4H-SiC (P63mc, No. 186), Ge_Si-V_C associate, 4H host, Si-sublattice h site and C-sublattice k site, +1 charge state, spin-1/2, near-Cs symmetry by PBEsol on HSE06 geometries → net spin magnetization summed over all C sites 0.32 electrons, net spin magnetization summed over all Ge sites 0.14 electrons, net spin magnetization summed over all Si sites 0.54 electrons
kotulskite (PdTe) by r²SCAN + Boltzmann transport with electron-phonon scattering (remark: this method missed its lab check on Hall coefficients for a constant mean free path; may not be converged) → low-field ordinary Hall constant at 295 K for a field applied along the a direction (positive if hole-like) 1.36 ×10⁻¹⁰ m³/C, low-field ordinary RH (295 K, H ∥ c) -1.81 ×10⁻¹⁰ m³/C, direction-averaged initial slope dρ_H/dB of the ordinary Hall resistivity at 295 K (negative if electron-like) 0.305 ×10⁻¹⁰ m³/C, Hall mobility μH limited by electron-phonon scattering (T = 295 K, from orientationally averaged quantities) 1.0 cm2/V·s
aqueous reaction H3PO4 + Sn(OH)2(CH3)(OSn(OH)2(CH3)) → Sn(OH)3(CH3) + Sn(OH)2(CH3)(OP(O)(OH)2), undissociated solutes at 1 mol L⁻¹ in pure water, no explicit solvent molecules by ωB97M-V/SMD//B3LYP-D4 (remark: checked against only a few measurements) → ΔG_rxn at 25 °C -28.2 kJ/mol, electronic energy of reaction -21.7 kJ/mol
the reaction cyclo[CH2CH2CH2CH2CH2CH2]* → cyclo[CH2CH2CH2CH2CH2CH]* + H* on Si-terminated Mo3Si(110) by r²SCAN+rVV10//rev-vdW-DF2 (remark: the same calculation in rev-vdW-DF2 missed its lab check; the barrier may be too low, as DFT didn't follow the whole path) → transition-state energy relative to the adsorbed reactant 1.36 eV, transition-state level on the energy profile, with the gas-phase reactant as zero 0.80 eV
OH-terminated α-cristobalite SiO2(101) with 4.9 single Si-OH groups per nm², band of the bend of OH bonded to Hf and Si (one mode per cell) at the reacting site after the step O-H* + HfBr4 → O-HfBr3* + HBr, 1.6 nm² per periodic cell by r²SCAN+rVV10 (remark: such values missed their lab check in r2SCAN+rVV10; the product may have lower forms) → harmonic frequency 1151 cm⁻¹, vibrational wavenumber in the harmonic approximation with hydrogen exchanged for deuterium 873 cm⁻¹
the aqueous equilibrium [Sn(NH3)4]²⁺ + NH3 ⇌ [Sn(NH3)5]²⁺ by r²SCAN-D4/SMD//B3LYP-D4 with no outer waters (remark: the same calculation in ωB97M-V/SMD missed its lab check; the method's mean absolute error on like measurements is 8.8 log units) → common logarithm of the equilibrium binding constant at 25 °C -1.9
post-reaction complex of the abstraction RuOF4 + SiCl3 → RuOF3 + SiCl3F in the gas phase, S = 1/2 by r²SCAN-D4//ωB97X-D3(BJ) (remark: not checked against measurements) → ΔH(298 K) relative to separated reactants -333.4 kJ/mol
SiO on Al/Rh-terminated RhAl(110) by rev-vdW-DF2 (remark: this method missed its lab check) → chemisorption or physisorption energy (negative if bound) -2.79 eV, ΔE_form with H2O, SiH4 and H2 gases as the energy reference -1.48 eV
amorphous oxide with a metal composition of In:Ga:Zn = 2:1:1, Zn atom (bonded to 4 O; 3.83 Å from the defect) at interstitial H (charge -1; as a hydroxyl; nearest metals In at 2.6 Å, In at 2.7 Å, Zn at 2.8 Å, Ga at 2.8 Å and Zn at 3.2 Å) by r²SCAN (remark: not checked against measurements; a learned potential made the glass; it may ionize in a larger cell; metals trap two of the electrons, and in HSE06 such forms are almost never as stable as charge +1; without the cell's charged background, about 0.2 eV higher per unit of positive charge; with the core hole its sign may differ) → initial-state zinc 1s core-electron binding energy minus its mean value in the film without defects 0.62 eV, Zn 1s binding energy shift in the initial-state approximation, relative to the same atom without the defect 0.23 eV
amorphous In-Ga-Zn oxide (In:Ga:Zn = 1:3:6), O atom (neighbours Ga at 1.87 Å (which has 3 O), Zn at 1.99 Å (4 O), Zn at 2.07 Å (4 O), In at 2.50 Å (6 O); 1.61 Å from the defect) at an O vacancy (charge +1; the missing O was bonded to 2 Ga and 1 Zn; nearest metals Ga at 1.1 Å, Ga at 2.1 Å, Zn at 2.4 Å, Zn at 3.1 Å and Zn at 3.6 Å) by LAK on r²SCAN geometries (remark: a learned potential made the glass; this form is never the stable one in HSE06) → s-orbital spin population in the atom's PAW sphere 0.005 electrons, spin-up minus spin-down p occupancy of the atom's PAW sphere 0.086 electrons
P42/nmc Hf0.5Zr0.5O2 containing 6.25 cation% Al, 3.12 cation% Si and compensating vacancies on 1.56% of O sites, unstressed, disorder represented by a single Zr15Hf14Al2SiO63 quasirandom cell by r²SCAN+rVV10 (remark: the tetragonal cell is distorted, and is tetragonal only on average) → cell volume normalized per cation site 33.14 Å³
bare W(110), surface W atom (bonded to 10 W, and to N and Sn of the adsorbate; 0.1 Å above the adsorbate-free surface's top heavy atom; one of 3 alike) beside reacted Sn(NMe2)4 (split into C4H12N2Sn (on W) and 2 × C2H6N (on W)), coverage 0.88 per nm² by r²SCAN ΔSCF on r²SCAN+rVV10 geometries (remark: its lab check passed, but had no case like this; other products may be lower) → Fermi-referenced W 4f7/2 XPS binding energy calibrated to a single measured peak 31.28 eV, tungsten 4f7/2 core-electron binding energy shift (ΔCEBE) from the same level in the substrate -0.11 eV, initial-state contribution to the W 4f7/2 core-level shift relative to the substrate peak 0.04 eV, ΔBE_final(W 4f7/2) vs. substrate peak -0.15 eV
decomposition of surface-bound CH2CH(CH2)O to surface-bound CH2CHCH2 and oxygen adatom on Ir(211) by rev-vdW-DF2 (remark: this method missed its lab check) → transition-state energy relative to the adsorbed reactant 0.70 eV
rubidium–rhenium neutral-atom pair in isolation, zero of energy at infinitely separated atoms, lowest electronic state obtained by scalar-relativistic ωB97M-V (remark: not checked against measurements; lacks spin-orbit coupling, which matters here) → E_int at R = 3 Å 0.011 eV
a-InGaO (In:Ga = 3:1), O atom (bonded to 3 In and 1 Ga; 3.83 Å from the defect) at interstitial H (charge +1; as a hydroxyl; nearest metals In at 2.8 Å, Ga at 2.9 Å, In at 2.9 Å, In at 3.1 Å and In at 3.1 Å) by LAK on r²SCAN geometries (remark: such values missed their lab check; a learned potential made the glass; includes a lasting rearrangement of the glass) → ¹⁷O quadrupolar coupling constant C_Q -2.24 MHz
amorphous oxide with a metal composition of In:Ga:Zn = 4:2:3, O atom (neighbours Ga at 1.84 Å (which has 4 O), Zn at 1.87 Å (4 O), In at 2.09 Å (6 O)), defect-free, melt-quenched sample 2, broadened by 1 eV, energy scale aligned to the experimental peak of ZnO by LAK with a full core hole on r²SCAN geometries (remark: not checked against measurements; a learned potential made the glass) → O K-edge XAS peak cross-section (1st of 3 peaks) 0.93 Mb, X-ray absorption cross-section σ at the 2nd of 3 O K-edge peaks 0.93 Mb, O K-edge XANES peak cross-section (peak 3 of 3) 0.77 Mb
dissociative electron attachment to gas-phase SiClBr2I yielding I⁻ and SiClBr2 by r²SCAN-D4//ωB97X-D3(BJ) (remark: not checked against measurements) → Eth (thermochemical, 0 K) -0.14 eV
pristine RuAl(110), surface Ru atom (bonded to 6 Al and 4 Ru, and to Br of the adsorbate; 0.1 Å above the adsorbate-free surface's top heavy atom; one of 2 alike) beside adsorbed atomic Br, θ = 1.00 nm⁻² by r²SCAN ΔSCF on r²SCAN+rVV10 geometries (remark: its lab check passed, but had no case like this) → ruthenium 3d5/2 core-electron binding energy shift (ΔCEBE) from the same level in the substrate 0.07 eV, initial-state contribution to the Ru 3d5/2 core-level shift relative to the substrate peak 0.21 eV, ΔBE_final(Ru 3d5/2) vs. substrate peak -0.14 eV
an As dangling bond (backed by two Ga and one As) near the interface of Al2O3 on As-terminated GaAs(001), 1.2 Å into the GaAs from interface 1, the upper As-terminated (001) face of GaAs against Al2O3, total charge 0, reaction: As• + H2 → As-H + H by HISS (remark: one path at one site in one model; the dangling bond's spin starts on another atom; a route with other bond changes is lower; the released atom ends up bonded, not free; not checked against measurements) → relative energy of the transition state (zero: separated neutral dangling bond and H2 gas molecule) 0.48 eV
a-InGaZnO4, In atom (neighbours O at 2.10, 2.15, 2.17, 2.25, 2.27 and 2.54 Å; nearest metal Ga at 3.00 Å; 3.88 Å from the defect) at an O vacancy holding one H (charge 0; as H on metal; the missing O was bonded to 1 In, 1 Ga and 1 Zn; nearest metals Ga at 1.8 Å, Zn at 2.1 Å, In at 2.5 Å, Zn at 2.7 Å and Zn at 3.2 Å) by HSE06 on r²SCAN geometries (remark: a learned potential made the glass; it may ionize in a larger cell; this form is never the stable one in HSE06) → s-orbital spin population in the atom's PAW sphere 0.006 electrons, spin-up minus spin-down p occupancy of the atom's PAW sphere 0.003 electrons, d component of the site-projected spin magnetisation (PAW sphere) 0.001 electrons
Cl/Pt(110) with 6.9 Cl atoms nm⁻² adsorbed on the originally clean surface, 0.87 nm² slab cell by r²SCAN+rVV10 (remark: its electronic state is in doubt; r2SCAN+rVV10's magnetism here may be an artefact) → N_broken (back bonds, per cell) 0.0
zinc blende Ga0.75Sc0.25N with La on 12.5% of the cation sites, stress-free, one quasi-random Ga30Sc12La6N48 cell by r²SCAN+rVV10 → average effective coordination number of Ga 4.0, mean Ga bond length 1.973 angstrom, average effective coordination number of Sc 4.0, mean Sc bond length 2.084 angstrom, average effective coordination number of La 4.0, mean La bond length 2.352 angstrom
1T-HfS2, Ge_Hf center by r²SCAN+rVV10 → dNN(Ge–S) at q = +2 2.23 angstrom, off-centre displacement of the Ge atom at charge +2 0.80 angstrom, dNN(Ge–S) at q = 0 2.43 angstrom, off-centre displacement of the Ge atom at charge 0 0.01 angstrom, dNN(Ge–S) at q = -1 2.49 angstrom, off-centre displacement of the Ge atom at charge -1 0.01 angstrom
H-covered Si(100)-p(2×1) with all dimers doubly occupied (one H per dimer Si), Cl atom (bonded to Ta; Cl-Ta 2.32 Å; one of 4 alike) of intact adsorbed TaCl5, θ = 0.85 nm⁻² by r²SCAN on r²SCAN+rVV10 geometries → Cl Bader charge (ground state) -0.54 e, final-state partial charge on Cl from Bader analysis, including the charge of the core hole 0.08 e, increase in the adsorbate's Bader electron population with the core hole (an overestimate of the charge transfer) 0.15